compound  symmetry  case  method  result
GaBi  P2/m  -  DFT-LDA  density of states N(E) averaged over approximately E$_F$ ± 0.2 eV 0.482 states/eV per atom; Fermi velocity averaged over the Fermi surface 9.924 10⁵ m/s
Pt$_2$Al$_3$  P6$_3$/mmc  at 9 GPa  GGA-PBEsol  density of states N(E) averaged over approximately E$_F$ ± 0.2 eV 0.385 states/eV per atom
WIr$_3$  Pm$\bar{3}$m  -  rev-vdW-DF2  density of states N(E) averaged over approximately E$_F$ ± 0.2 eV 0.725 states/eV per atom; Fermi velocity averaged over the Fermi surface 4.523 10⁵ m/s
In3AlN2P2  Pmm2  -  r²SCAN  density of states N(E) averaged over approximately E$_F$ ± 0.2 eV 0.064 states/eV per atom